Computed values

(110)-oriented silicon with hydrogen surface termination outside the reaction site, band of the Si-H stretch of SiH bonded to three Si (2 modes per cell) at the reacting site after the step Cl* + H* → HCl(g) (at two bonded surface atoms (Si-Cl and Si-H)), computational cell 1.3 nm² in area | DFT (PBEsol) (remark: not checked against measurements; the product may have lower forms) | out-of-plane IR intensity per cell 16 km/mol
α-cristobalite SiO2(101) with a single-silanol density of 4.9 nm⁻², band of the skeletal bend at CH bonded to two C and Ru (mixed with the antisymmetric Ru-C stretch of CH bonded to two C and Ru; one mode per cell) at the reacting site after the step O-H* + Ru(EtCp)(dmpd) → O-Ru(EtCp)* + Hdmpd (dmpd = 2,4-dimethylpentadienyl), computational cell 1.6 nm² in area | rev-vdW-DF2 (remark: not checked against measurements; the product may have lower forms) | out-of-plane IR intensity per cell 2.4 km/mol